DFT results

Crystal  Symmetry  Theory  Result
Ga6InMg12  R-3  r2SCAN meta-GGA  resistivity × MFP, worst axis 15.8 ×10⁻¹⁶ Ω m²
C3N3S2Zr8  P-3m1  r2SCAN meta-GGA  resistivity × MFP, worst axis 42.0 ×10⁻¹⁶ Ω m²
Ba3C4Rh  C2/m  r2SCAN meta-GGA  resistivity × MFP, worst axis 45.9 ×10⁻¹⁶ Ω m²
Ti4Au2Zn5  P2/m  r2SCAN meta-GGA  resistivity × MFP, worst axis 36.2 ×10⁻¹⁶ Ω m²; spin polarisation of the current 3 %
Ni2Pd6V  C2/m  r2SCAN meta-GGA  resistivity × MFP, worst axis 14.4 ×10⁻¹⁶ Ω m²; spin polarisation of the current 27 %
Co4Ti5V  P4/mmm  r2SCAN meta-GGA  resistivity × MFP, worst axis 30.6 ×10⁻¹⁶ Ω m²; spin polarisation of the current 25 %
MnRu2Zr3  P4/mmm  r2SCAN meta-GGA  resistivity × MFP, worst axis 64.0 ×10⁻¹⁶ Ω m²
BaZn5  Pnma  r2SCAN meta-GGA  resistivity × MFP, worst axis 25.8 ×10⁻¹⁶ Ω m²
Pu2Si3Zn  Fmmm  r2SCAN meta-GGA  resistivity × MFP, worst axis 45.0 ×10⁻¹⁶ Ω m²
Au3Ca2GeZn4  P-4m2  r2SCAN meta-GGA  resistivity × MFP, worst axis 48.7 ×10⁻¹⁶ Ω m²
ScZr2  P6/mmm  r2SCAN meta-GGA  resistivity × MFP, worst axis 13.7 ×10⁻¹⁶ Ω m²
B3CoMo3  Cmcm  r2SCAN meta-GGA  resistivity × MFP, worst axis 22.1 ×10⁻¹⁶ Ω m²
GaGeRh  Ima2  r2SCAN meta-GGA  resistivity × MFP, worst axis 13.8 ×10⁻¹⁶ Ω m²
MgAgAl2  Cmcm  r2SCAN meta-GGA  resistivity × MFP, worst axis 17.8 ×10⁻¹⁶ Ω m²
AuZn2Zr2  P4/mbm  r2SCAN meta-GGA  resistivity × MFP, worst axis 34.3 ×10⁻¹⁶ Ω m²
AgAu3Ba2Ga4  P-4m2  r2SCAN meta-GGA  resistivity × MFP, worst axis 30.3 ×10⁻¹⁶ Ω m²
Nb2Rh3Zn  P4/mmm  r2SCAN meta-GGA  resistivity × MFP, worst axis 9.67 ×10⁻¹⁶ Ω m²
Co6Fe5Ti  Cmmm  r2SCAN meta-GGA  resistivity × MFP, worst axis 13.8 ×10⁻¹⁶ Ω m²; spin polarisation of the current 54 %
MgPt4Si2Y  Amm2  r2SCAN meta-GGA  resistivity × MFP, worst axis 26.0 ×10⁻¹⁶ Ω m²
Ag3MgZn3  P6_3/m  r2SCAN meta-GGA  resistivity × MFP, worst axis 13.8 ×10⁻¹⁶ Ω m²
Mo2Ti6Zn  C2/m  r2SCAN meta-GGA  resistivity × MFP, worst axis 25.4 ×10⁻¹⁶ Ω m²; spin polarisation of the current -1 %
AlCaIn  Pnma  r2SCAN meta-GGA  resistivity × MFP, worst axis 38.2 ×10⁻¹⁶ Ω m²
AsCa2PPt6  Pmmn  r2SCAN meta-GGA  resistivity × MFP, worst axis 24.8 ×10⁻¹⁶ Ω m²
Cu2NiS4Sn  P1  r2SCAN meta-GGA  resistivity × MFP, worst axis 700 ×10⁻¹⁶ Ω m²
Sn3Sr3Zn  C2/m  r2SCAN meta-GGA  resistivity × MFP, worst axis 164 ×10⁻¹⁶ Ω m²
Co2Ga5Y  Immm  r2SCAN meta-GGA  resistivity × MFP, worst axis 19.2 ×10⁻¹⁶ Ω m²
B2Ta2W  P4/mbm  r2SCAN meta-GGA  resistivity × MFP, worst axis 31.5 ×10⁻¹⁶ Ω m²
Ga3La2Ru2  P-1  r2SCAN meta-GGA  resistivity × MFP, worst axis 28.3 ×10⁻¹⁶ Ω m²
CuFe5Pt6  Cmmm  r2SCAN meta-GGA  resistivity × MFP, worst axis 15.8 ×10⁻¹⁶ Ω m²; spin polarisation of the current 74 %
AgAl4Ga3  Imm2  r2SCAN meta-GGA  resistivity × MFP, worst axis 9.33 ×10⁻¹⁶ Ω m²
OP2S3Sc6  C2/m  r2SCAN meta-GGA  resistivity × MFP, worst axis 31.3 ×10⁻¹⁶ Ω m²
C3Nb4Sb3Zr2  C2/c  r2SCAN meta-GGA  resistivity × MFP, worst axis 28.0 ×10⁻¹⁶ Ω m²